First-principles data

With DFT-PBEsol, we obtain for LaAs$_{2}$O$_{4}$I in P4/mmm an electronic density of states near the Fermi level (within about 0.2 eV) of 0.054 states/eV per atom.

With DFT-HSE06, we obtain for D1a Ni$_{4}$W an electronic density of states near the Fermi level (within about 0.2 eV) of 0.515 states/eV per atom.

Calculations on Ta2Ru3C2N3 in P3m1 with DFT-r2SCAN yield an electronic density of states near the Fermi level (within about 0.2 eV) of 0.478 states/eV per atom.

Calculations on NbCoRuSi$_{2}$ in I$\bar{4}$m2 with DFT (LDA) yield an electronic density of states near the Fermi level (within about 0.2 eV) of 0.622 states/eV per atom.

Calculations on YTi$_{2}$Rh$_{3}$ in P4/mmm with r2SCAN+SOC yield an electronic density of states near the Fermi level (within about 0.2 eV) of 0.648 states/eV per atom.

With DFT-HSE06, we obtain for RbLiHgF6 in P312 (on the lattice of KLiHgF6) an electronic density of states near the Fermi level (within about 0.2 eV) of 0.878 states/eV per atom.

With SG4, we obtain for Ti$_{3}$WPd$_{2}$ in Cmmm (under 3 GPa pressure) an electronic density of states near the Fermi level (within about 0.2 eV) of 0.929 states/eV per atom.

Calculations on YRu$_{2}$Ga$_{3}$ in P6/mmm with MS2 yield an electronic density of states near the Fermi level (within about 0.2 eV) of 1.044 states/eV per atom.